Computed values

Zr₄N₄At₃Br [Fmm2] by vdW-DF2 => volume 27.0 Å³ per atom
Ga₂GeSe [I4̄2d] by r²SCAN => mean electron effective mass 0.05 electron masses
Ti2TaGe [Fm-3m] by PBEsol => resistivity at 300 K 32.6 μΩ cm
Rb₂ScInI₂Br₄ [P1̄] by r2SCAN+D3(BJ)-ATM+SOC => energy of mixing from Rb2ScInI6 and Rb2ScInBr6 in the R-3 structure -6.683 meV/atom
GaAl2N2Sb [Cm] by SCAN => density of states within about 0.2 eV of the Fermi level 0.150 states/eV per atom
InGa₃P₂Sb₂ [R3m], shear strain of +4.5% between the [112̄0] and [11̄00] directions by SOGGA (remark: without LO-TO splitting) => highest zone-center phonon frequency 352 cm⁻¹
AlNbO4 [Cmmm] by HSE06 (remark: without LO-TO splitting) => highest zone-center phonon frequency 852 cm⁻¹
VTa₂Nb₂ intermetallic [P1̄] by r²SCAN => density of states within about 0.4 eV of the Fermi level 1.363 states/eV per atom